Compound & Symmetry & System & Method & Remark & Result \\
\hline
Nb$_{2}$Pd & P4/nmm, tetragonal & vanadium atom occupying a Nb lattice site (next to 13 Nb and 1 Pd), 1 of 16 replaced & r²SCAN+SOC & - & N(E) within ~0.4 eV of E$_{F}$ 0.798 states/eV per atom \\
CrGaV$_{6}$ & Pm$\bar{3}$, cubic & - & HSE06 & - & calculated bandgap 0.00 eV \\
S$_{2}$SnSr & P2$_{1}$/m, monoclinic & - & vdW-DF-cx & doubtful: it includes the strain energy of another functional's geometry & formation energy from the elements -1.44 eV atom⁻¹ \\
ordered Mg$_{1.5}$Cd$_{0.5}$Sc$_{3}$Ag & I4mm, tetragonal & - & r2SCAN & - & B$_{0}$ 64 GPa \\
(11$\bar{2}$0) CuGa$_{2}$LaPt$_{4}$ surface & R$\bar{3}$m, rhombohedral & film thickness 6.4 Å & rev-vdW-DF2 & - & N(E) within ~0.2 eV of E$_{F}$ 0.537 states/eV per atom \\
In4NP3 & Pmm2 & - & CAM-B3LYP & - & calculated widest band gap in the vicinity of the Fermi level 2.486 eV; calculated ε(lowest unoccupied) − ε(highest occupied) 2.486 eV \\
(010) orthorhombic CoGeMn surface & - & film thickness 5.6 Å & HSE06 & doubtful: it includes the strain energy of another functional's geometry & surface energy σ 1.10 J m⁻² \\
CdF$_{6}$K$_{2}$Na & I4/m, tetragonal & - & HSE06 & doubtful: the average over energy may be far from the value at the Fermi level itself, and can even change the other way & N(E) within ~0.2 eV of E$_{F}$ 0.833 states/eV per atom \\